First-principles data

When Cd6S5Se [R3m] is calculated with r²SCAN, the lowest optical phonon frequency at Γ (imaginary shown as negative) is 23.72 cm-1, the mean κ_lat (T = 300 K) is 7.436 W m-1 K-1, the κ_lat ⊥ c at 300 K is 7.865 W m-1 K-1, the κ_ph ∥ c at 300 K is 6.577 W m-1 K-1 and the isotopically pure lattice thermal conductivity κ_pure at 300 K, averaged over x, y and z is 7.680 W m-1 K-1.
When Pt6AuAs [Fm-3m] is calculated with r²SCAN, the lowest optical phonon frequency at Γ (imaginary shown as negative) is -120.9 cm-1.
We ran r²SCAN on cubic spinel cadmium indate ((111) in-plane biaxial strain of -2.4%) and found that its lowest optical phonon frequency at Γ (imaginary shown as negative) is 73.85 cm-1.
When Ge3Te4 [R-3m] (on the lattice of Sn3Te4) is calculated with r2SCAN+rVV10, the lowest optical phonon frequency at Γ (imaginary shown as negative) is 12.07 cm-1.
We ran SevenNet-0 (machine-learned potential) on AlAuTa [P-62m] and found that its lowest optical phonon frequency at Γ (imaginary shown as negative) is 25.42 cm-1.
We ran HSE on strontium thioaluminate (SrAl2S4) [I422] ((110) in-plane biaxial strain of -0.8%) and found that its lowest optical phonon frequency at Γ (imaginary shown as negative) is 61.57 cm-1.
When TlKRb2I4 [P2/m] is calculated with MACE-MPA-0 (machine-learned potential), the lowest optical phonon frequency at Γ (imaginary shown as negative) is 23.19 cm-1.
We ran GGA-PBEsol on Zn6ScY [P4/mmm] and found that its lowest optical phonon frequency at Γ (imaginary shown as negative) is 51.62 cm-1, its ρ_ph(300 K) in the ab plane is 16.26 micro-ohm cm, its phonon-limited electrical resistivity ρ_c at 300 K is 17.10 micro-ohm cm, its electron-phonon mass enhancement parameter λ is 0.391 and its electron mean free path λ (300 K) is 8.172 nm.
When SnSc2Sb [R-3m] (lattice fixed to that of Sc2SnAs) is calculated with GGA-PBEsol, the lowest optical phonon frequency at Γ (imaginary shown as negative) is 120.0 cm-1.
When CuSi [Immm] is calculated with GGA-PBEsol, the lowest optical phonon frequency at Γ (imaginary shown as negative) is 92.32 cm-1.
We ran r²SCAN on PdMoZr2 [P4/mmm] (lattice fixed to that of Ta2MoPd) and found that its lowest optical phonon frequency at Γ (imaginary shown as negative) is 113.1 cm-1, its ρ_ph(300 K) in the ab plane is 20.92 micro-ohm cm, its phonon-limited electrical resistivity ρ_c at 300 K is 19.44 micro-ohm cm, its electron-phonon mass enhancement parameter λ is 0.486 and its electron mean free path λ (300 K) is 7.915 nm.
When Ni3In [Pm-3m] (+1.2% uniaxial strain along [001]) is calculated with r²SCAN, the lowest optical phonon frequency at Γ (imaginary shown as negative) is 133.6 cm-1.